ordered InP0.8As0.2 (I-4m2, No. 119); r2SCAN+SOC; volume 26 Å³ per atom
CoPt7 (Fm-3m, No. 225); DFT (PBEsol); volume 15 Å³ per atom
ordered Ta0.75Nb0.25N (P-6m2, No. 187); r2SCAN-L; volume 11 Å³ per atom
Ni2AuGa (P4/mmm, No. 123); r2SCAN meta-GGA; volume 13 Å³ per atom
MnFeCoSn (Pmmm); DFT (PBEsol); volume 13 Å³ per atom
LaPtNiSn (R3m, No. 160); DFT (PBEsol); volume 21 Å³ per atom
Hf2TaWC4 (Cmmm, No. 65); r2SCAN meta-GGA; volume 11 Å³ per atom
ZrRuCoGa (F-43m, No. 216); HISS; volume 14 Å³ per atom
NbRuNiAl (I-4m2), at 6 GPa; DFT (PBEsol); volume 13 Å³ per atom
Cs2MgPbSe4 (I-42m); MS-B86bl; volume 37 Å³ per atom
Ce2TeH4 (R-3m, No. 166); mBEEF; volume 16 Å³ per atom
ordered Sn0.5Ge0.5 (P-6m2, No. 187), -2% [0001] uniaxial strain; r2SCAN meta-GGA; volume 28 Å³ per atom